Computed values

Compound & Symmetry & Case & Theory & Remark & Substitution energy [eV] \\
\hline
TaMoS$_2$Se$_2$ & P3m1 & nitrogen dopant on a sulfur site (N$_\text{S}$) (next to 3 Ta), 1 in 8 & MACE-MPA-0 (machine-learned potential) & doubtful: it includes the strain energy of another functional's geometry & 0.76 \\
La$_2$CuAl$_7$ & P4mm & silver dopant on a copper site (Ag$_\text{Cu}$), 1 in 4 & SevenNet-0 (machine-learned potential) & - & 0.27 \\